First-principles data

r2SCAN+D3(BJ) run on HfMoS₂Te₂ (Cm) finished: density of states within about 0.4 eV of the Fermi level = 0.371 states/eV per atom
r²SCAN run on ordered Cs₀.₂Rb₀.₈F (C2/m), (010) surface, t_film = 6.0 Å finished: ionization potential = 5.42 eV
LDA run on TaSn₃S₈ (P2/m), neutral Cuᵢ, simulation box of 24 atoms finished: density of states within about 0.4 eV of the Fermi level = 0.198 states/eV per atom
MS-PBEl run on PtGaSi, (101) thin film, ca. 10 Å thick, in the ordered crystal's own setting, outermost Ga sites occupied by Sn finished: work function = 4.37 eV
r²SCAN run on HfFe4Ge2 (P42/mnm), (100) surface, 6.9 Å film finished: surface energy = 1.77 J/m2
GGA-PBEsol run on ZrNi₂Si₂ (I4/mmm), Al_Ni, 1 out of 10 finished: substitution energy = 0.92 eV
revTPSS run on ordered PtS₁.₅Se₀.₅ (Pm) finished: computed band gap = 0.38 eV
LDA run on AgHS (Ama2), (110) surface, t_film = 8.6 Å finished: electron affinity = 3.80 eV
TASK run on ordered In₂S₁.₅Se₁.₅ (Cm), neutral V_In (site 4 of 4), simulation box of 30 atoms finished: net spin moment of the cell = 1 μB, largest spin moment on one atom = 0.376 μB
WC run on MgPb₄Se₅ (C2/m), (010) surface, t_film = 8.4 Å finished: electron affinity = 3.44 eV
r²SCAN run on RhSbSe (P2₁3), Pb_Sb, 1 out of 16 finished: computed widest gap near the Fermi level = 0.737 eV, computed gap between filled and empty levels = 0.000 eV
r2SCAN+D3(BJ) run on InGa₂TeSSe (Cm) finished: volume = 27.6 Å³/atom
rev-vdW-DF2 run on MgY2Rh4P3 (C222), Hf substituting for Y, 1 in 6 (remark: doubtful: it includes the strain energy of another functional's geometry) finished: substitution energy = 0.96 eV
HSE run on Sc₂PtPd, (110) thin film, approximately 9 Å thick, with Ni on the outermost Pd sites finished: work function = 3.56 eV
HSE run on Rb₂AgBr₃ (Pnma), Pt_Ag, 1 out of 8 (remark: doubtful) finished: computed widest gap near the Fermi level = 2.042 eV
AK13 run on NaBiHf₂O₆ (C2/m), Lu_Hf, 1 out of 6 finished: net spin moment of the cell = 1 μB, largest spin moment on one atom = 0.273 μB